First-principles data

When Ba₅Sn₃ in I4/mcm is calculated with r2SCAN, the permittivity at 633 nm (ε1) is 5.0 and the permittivity at 633 nm (ε2) is 16.
We ran r2SCAN on SrMgCuGa₂ in Imm2 and found that its permittivity at 633 nm (ε1) is -0.87 and its permittivity at 633 nm (ε2) is 17.
When Y₃Rh₂B₂N₃ in I4/mmm is calculated with r2SCAN, the permittivity at 633 nm (ε1) is 5.3 and the permittivity at 633 nm (ε2) is 6.2.
We ran r2SCAN on PdPt₂Ge₄ in C2/m and found that its permittivity at 633 nm (ε1) is -1.5 and its permittivity at 633 nm (ε2) is 23.
When NbRu₂Ir in P4/mmm is calculated with r2SCAN, the permittivity at 633 nm (ε1) is 6.7 and the permittivity at 633 nm (ε2) is 32.
We ran r2SCAN on TiTaRh6 in P4/mmm and found that its permittivity at 633 nm (ε1) is 7.9 and its permittivity at 633 nm (ε2) is 48.
When TaFe in Pm3̄m is calculated with r2SCAN, the permittivity at 633 nm (ε1) is 6.5 and the permittivity at 633 nm (ε2) is 25.
When Rh4SnAs3 in Imm2 is calculated with r2SCAN, the permittivity at 633 nm (ε1) is 4.9 and the permittivity at 633 nm (ε2) is 19.
When ScHf4N4 in I4/m is calculated with r2SCAN, the permittivity at 633 nm (ε1) is -7.9 and the permittivity at 633 nm (ε2) is 23.
When Sn2GeAsP2 in Fmm2 is calculated with r2SCAN, the permittivity at 633 nm (ε1) is 7.8 and the permittivity at 633 nm (ε2) is 19.
When NbWMo in C2/m is calculated with r2SCAN, the permittivity at 633 nm (ε1) is -2.5 and the permittivity at 633 nm (ε2) is 25.
We ran r2SCAN on ZrTcSb in I4/mmm and found that its permittivity at 633 nm (ε1) is 11 and its permittivity at 633 nm (ε2) is 18.
When SnS (tin(II) sulfide) in Amm2 is calculated with r²SCAN+rVV10, the permittivity at 633 nm (ε1) is 22 and the permittivity at 633 nm (ε2) is 12.
When MgPt2 in Cmcm is calculated with r2SCAN, the permittivity at 633 nm (ε1) is -5.5 and the permittivity at 633 nm (ε2) is 26.
When Sn₄Se₃S₂ in C2/m is calculated with r²SCAN+rVV10, the permittivity at 633 nm (ε1) is 15 and the permittivity at 633 nm (ε2) is 8.7.
We ran r2SCAN on DyRu₂SiC in Cmcm and found that its permittivity at 633 nm (ε1) is 3.4 and its permittivity at 633 nm (ε2) is 19.
We ran r2SCAN on BaPd₃Si₂ in P6/mmm and found that its permittivity at 633 nm (ε1) is -6.9 and its permittivity at 633 nm (ε2) is 14.
We ran r2SCAN on Ca₄AgGa₃ in Pmm2 and found that its permittivity at 633 nm (ε1) is -8.2 and its permittivity at 633 nm (ε2) is 14.
We ran r2SCAN on Mg4Rh5Ga in P4/mmm and found that its permittivity at 633 nm (ε1) is -4.2 and its permittivity at 633 nm (ε2) is 12.
When Mg₂Au₄Zn₃ in C2/m is calculated with r2SCAN, the permittivity at 633 nm (ε1) is -22 and the permittivity at 633 nm (ε2) is 15.
We ran r2SCAN on Y₃Pd₁₂Ga in P4/mmm and found that its permittivity at 633 nm (ε1) is 12 and its permittivity at 633 nm (ε2) is 21.
When VMo₂O₆ in P4₂/mnm is calculated with r²SCAN+U, the permittivity at 633 nm (ε1) is 2.2 and the permittivity at 633 nm (ε2) is 3.0.
We ran r²SCAN+rVV10 on Sb₂S in P3̄m1 and found that its permittivity at 633 nm (ε1) is 26 and its permittivity at 633 nm (ε2) is 24.
We ran r2SCAN on Ba2Pd3InGa4 in P-4m2 and found that its permittivity at 633 nm (ε1) is -8.1 and its permittivity at 633 nm (ε2) is 16.